Calculations on an O atom (bonded to 1 In, 1 Ga and 2 Zn; 3.23 Å from the defect) at an O vacancy (charge +2; the missing O was bonded to 2 In and 2 Zn; nearest metals Zn at 1.6 Å, Zn at 1.9 Å, In at 2.5 Å, In at 2.6 Å and Ga at 3.0 Å) in InGaZnO4 (amorphous, quench rate = 270 K/ps) with DFT (r2SCAN) (remark: such values missed their lab check; a learned potential made the glass; includes a lasting rearrangement of the glass) yield a ¹⁷O NMR quadrupolar coupling parameter C_Q of -1.29 MHz and a quadrupolar asymmetry of 0.61.